Task: estimate the r2SCAN result for La2Pd2Se in P-3m1.
Answer: net magnetic moment μ 0.00 μB per atom

Task: estimate the HSE06 result for GaTiF6 in P-1 (remark: the magnetic order is undecided).
Answer: net magnetic moment μ 0.12 μB per atom

Task: estimate the r2SCAN result for NiPtAl in P-62m.
Answer: net magnetic moment μ 0.00 μB per atom

Task: estimate the r2SCANh result for Ti3B8O6N8 in P-3.
Answer: net magnetic moment μ 0.00 μB per atom

Q: What does r2SCAN+rVV10 give for yttrium(III) selenide in C2/c?
A: The net magnetic moment μ is 0.00 μB per atom.

Q: What does r2SCAN give for Ti10Sn2C9 in R-3m?
A: The net magnetic moment μ is 0.00 μB per atom.

Task: estimate the r2SCAN result for YThO3I in P-3m1.
Answer: net magnetic moment μ 0.00 μB per atom

Q: What does r2SCAN give for HgMnTeO6 in Pna21?
A: The net magnetic moment μ is 0.00 μB per atom.

Q: What does r2SCAN give for Sr4GeS2 in I41/amd?
A: The net magnetic moment μ is 0.00 μB per atom.

Q: What does r2SCAN+U give for Cr4HO6 in R3?
A: The net magnetic moment μ is 1.00 μB per atom.

Q: What does r2SCAN give for GaAl(BO3)2 in P2/c?
A: The net magnetic moment μ is 0.00 μB per atom.

Task: estimate the r2SCAN result for Ba4Sr4Y4Al3SiO17N2F in Pm.
Answer: net magnetic moment μ 0.00 μB per atom

Task: estimate the r2SCAN+rVV10 result for NaAl7Ge in P4/nmm.
Answer: net magnetic moment μ 0.00 μB per atom

Task: estimate the r2SCAN+rVV10 result for BiCu6Mg4SbO12 in P-31m.
Answer: net magnetic moment μ 0.00 μB per atom

Q: What does r2SCAN+rVV10 give for silver bismuth selenide in Pnma?
A: The net magnetic moment μ is 0.00 μB per atom.

Q: What does r2SCAN+rVV10 give for UTa3 in Fm-3m?
A: The net magnetic moment μ is 0.00 μB per atom.

Task: estimate the r2SCAN result for TaPd2 in Cmcm (remark: the magnetic order is undecided).
Answer: net magnetic moment μ 0.13 μB per atom

Task: estimate the r2SCAN+rVV10 result for beryllium selenide in P63mc.
Answer: net magnetic moment μ 0.00 μB per atom

Task: estimate the HSE06+D3 result for TlIn3O3(OH)5F in Cm.
Answer: net magnetic moment μ 0.00 μB per atom

Q: What does r2SCAN give for Sc2Zr2C2NHF in R3m?
A: The net magnetic moment μ is 0.00 μB per atom.

Task: estimate the r2SCAN+U result for Na7Ca3Mo6O25 in P-6 (remark: the magnetic order is undecided).
Answer: net magnetic moment μ 0.02 μB per atom

Task: estimate the rev-vdW-DF2 result for ordered In0.5Ga2.5O4F in C2/m.
Answer: net magnetic moment μ 0.00 μB per atom

Q: What does r2SCAN give for zinc tin phosphide in P-3m1?
A: The net magnetic moment μ is 0.00 μB per atom.

Q: What does HSE06 give for MgBeF4 in I-4?
A: The net magnetic moment μ is 0.00 μB per atom.

Q: What does HSEsol give for Ba16Ag15Sb15NH in Amm2?
A: The net magnetic moment μ is 0.00 μB per atom.

Task: estimate the r2SCANh result for AuGaO2 in P63/mmc.
Answer: net magnetic moment μ 0.00 μB per atom

Task: estimate the r2SCAN result for GaAl2P3 in Cc.
Answer: net magnetic moment μ 0.00 μB per atom

Q: What does PBEsol give for Ti2V9Se16 in P-1?
A: The net magnetic moment μ is 0.00 μB per atom.

Task: estimate the r2SCAN result for TaNb2Ge6 in C222.
Answer: net magnetic moment μ 0.00 μB per atom

Task: estimate the r2SCAN+U result for CsRbNaFeF6 in F-43m.
Answer: net magnetic moment μ 0.00 μB per atom

Task: estimate the HSE06 result for TiV4MoO9 in P-3.
Answer: net magnetic moment μ 0.00 μB per atom

Q: What does r2SCAN+rVV10 give for CuMgZn8S9I in Pmc21?
A: The net magnetic moment μ is 0.00 μB per atom.